We ran B2GP-PLYP-D3(BJ)//ωB97X-D3(BJ) on the gas-phase ion-pair formation e⁻ + Cu(NMe2) → Cu⁻ + NMe2⁺ (rearranged) + e⁻ (remark: not checked against measurements) and found that its thermochemical threshold energy at 0 K is 6.59 eV. When the gas-phase ion-pair formation e⁻ + CrCp(CO)2(NO) → CrCp(CO)(NO)⁻ + CO⁺ + e⁻ is calculated with ωB97M-V//ωB97X-D3(BJ) (remark: not checked against measurements; the double hybrid and the other functionals disagree; spin-contaminated), the thermochemical threshold energy at 0 K is 14.33 eV. We ran PBE0-D3(BJ)//ωB97X-D3(BJ) on the gas-phase ion-pair formation e⁻ + GeH2(NMe2)2 → GeH2(NMe2)⁻ + NMe2⁺ (rearranged) + e⁻ (remark: not checked against measurements) and found that its thermochemical threshold energy at 0 K is 7.28 eV. When the electron-impact appearance of Co(CO)2(NO)⁺ from gaseous Co(CO)2(NO)(py), with neutral py and 2 e⁻ as co-products (py: pyridine) is calculated with B2GP-PLYP-D3(BJ)//ωB97X-D3(BJ) (remark: not checked against measurements), the thermochemical threshold energy at 0 K is 8.52 eV. We ran ωB97M-V//ωB97X-D3(BJ) on the gas-phase dissociative ionization e⁻ + Ru(NH2)(hfac)(CO)2 → Ru(NH2)(hfac)(CO)⁺ + CO + 2 e⁻ (hfac: hexafluoroacetylacetonato) (remark: not checked against measurements) and found that its thermochemical threshold energy at 0 K is 9.35 eV. We ran CCSD(T)//ωB97X-D3(BJ) on the gas-phase dissociative ionization e⁻ + InF3(SMe2) → InF3 + Me2S⁺ + 2 e⁻ (remark: not checked against measurements) and found that its thermochemical threshold energy at 0 K is 9.94 eV. When the gas-phase dissociative electron attachment e⁻ + Nb(OMe)3 → Nb(OMe)2⁻ + OCH3 is calculated with CCSD(T)//ωB97X-D3(BJ) (remark: not checked against measurements), the thermochemical threshold energy at 0 K is 3.74 eV. We ran CCSD(T)//ωB97X-D3(BJ) on the gas-phase ion-pair formation e⁻ + AsH(NEtMe)2 → AsH(NEtMe)⁻ + NEtMe⁺ (rearranged) + e⁻ (remark: not checked against measurements) and found that its thermochemical threshold energy at 0 K is 6.60 eV.